First-principles data

According to G0W0 with spin-orbit coupling, ordered Mg₀.₅Cd₀.₅As₂ [F222, #22] has a theoretical band gap of 1.6 eV.
At the hybrid DFT (HSE06) level, Mg₃Ga₂SnO₈ [P2/m, #10] shows a theoretical band gap of 4.0 eV.
According to hybrid DFT (HSE06), vanadium(II) phosphate [P2₁/c, #14] has a theoretical band gap of 3.3 eV.
At the hybrid DFT (HSE06) level, SrCu2TiS4 [P3121] shows a theoretical band gap of 2.3 eV.